{"formula": "cubic W", "sg": "Im3̄m", "case": "impurity-diffusion jump of one molybdenum atom into a neighboring tungsten vacancy, jump vector (0.5, 0.5, 0.5) in fractional coordinates, jump length 2.74 Å", "xc": "LAK + a wind-force scattering model", "remark": "the same calculation in r2SCAN missed its lab check; the calculated sign isn't robust; its sign is often wrong in transition metals", "electron-wind coefficient K, the wind's effective charge times the resistivity (negative if pushed along the electron flow) (current along the jump) [μΩ cm]": -63}
{"formula": "amorphous In-Ga oxide (In:Ga = 1:2)", "case": "O atom (bonded to 1 In and 2 Ga at 1.80 to 2.14 Å), defect-free, quenched sample 2", "xc": "LAK on r2SCAN geometries", "remark": "such values missed their lab check; a learned potential made the glass", "quadrupole coupling C_Q of ¹⁷O [MHz]": 4.74}
{"formula": "2×1-reconstructed silicon (001) surface passivated with chlorine", "case": "reaction AsH3(g) + Cl* → AsH2* + HCl(g) (exchange with a surface group; the two bonds swap partners) at a surface Ge atom next to Si, 2.36 nm² surface cell", "xc": "HSE06-D3(BJ)//r2SCAN+rVV10", "remark": "not checked against measurements", "adsorption energy before reaction (negative if bound) [eV]": -0.20, "reaction energy (from the separated reactants to the separated products) [eV]": -0.15, "reaction energy (from the separated reactants to the adsorbed products, before desorption) [eV]": 0.02}
{"formula": "melt-quenched amorphous InGaZnO₄ (quench rate 3 K/ps)", "case": "O atom (neighbours Ga at 1.88 Å (which has 4 O), Ga at 1.94 Å (4 O), Zn at 2.18 Å (4 O), In at 2.31 Å (5 O); 2.68 Å from the defect) at an O vacancy (charge +2; the missing O was bonded to 1 In, 2 Ga and 1 Zn; nearest metals In at 2.2 Å, Zn at 2.4 Å, Ga at 2.5 Å, Ga at 2.8 Å and In at 3.1 Å)", "xc": "r2SCAN ΔSCF", "remark": "not checked against measurements; a learned potential made the glass; without the cell's charged background, about 0.2 eV higher per unit of positive charge", "core-level O 1s binding-energy shift (relative to its element's mean in the defect-free film) [eV]": 0.52}
{"formula": "tetragonal CuAl₂", "sg": "I4/mcm", "case": "bound I–vacancy pair, with the vacancy on the Cu site,, 3 Cu and 10 Al neighbouring I, after migration of one Al from its own sublattice to that of Cu, energy to create the vacancy included, I supplied by HI liberating H₂, Cu removed to a pure Cu reservoir", "xc": "RPBE on rescaled r2SCAN geometries", "remark": "not checked against measurements", "solution energy (without zero-point energy) [eV]": 3.19, "solution energy (with zero-point energy from r2SCAN) [eV]": 3.20}
{"formula": "protonolysis reaction GeH₄(g) + N₂H₄(g) → GeH₃NHNH₂(g) + H₂(g)", "xc": "ωB97M-V//ωB97X-D3(BJ)", "reaction enthalpy at 298 K [kJ/mol]": 12.7, "Gibbs energy of reaction at 100 °C and 1 bar [kJ/mol]": 17.6, "Gibbs energy of reaction at 200 °C and 1 bar [kJ/mol]": 18.3, "Gibbs energy of reaction at 300 °C and 1 bar [kJ/mol]": 18.6, "Gibbs energy of reaction at 400 °C and 1 bar [kJ/mol]": 18.5}
{"formula": "CH₃NCO* on Ru(101̄1)", "xc": "rev-vdW-DF2", "shortest bond from adsorbate N to surface Ru [Å]": 2.08, "shortest bond from adsorbate C to surface Ru [Å]": 2.16, "C-H bond length within the adsorbate [Å]": 1.10, "longest C-N bond length within the adsorbate [Å]": 1.47, "C-O bond length within the adsorbate [Å]": 1.24}
{"formula": "MoP", "sg": "P-6m2", "xc": "TASK", "remark": "not checked against measurements", "ballistic conductance per area (across the (0001) plane) [×10¹⁵ S/m²]": 0.737, "ballistic conductance per area (across the (10-10) plane) [×10¹⁵ S/m²]": 0.592, "ballistic conductance per area (across the (11-20) plane) [×10¹⁵ S/m²]": 0.599, "ballistic conductance per area (across the (10-11) plane) [×10¹⁵ S/m²]": 0.683, "ballistic conductance per area (mean over all planes) [×10¹⁵ S/m²]": 0.657}